Simulation summary

Calculations on Hg substituting for In in wolframite InTaO4 in P2/c (1 in 8) with PBEsol yield a ΔE_sub of 4.86 eV.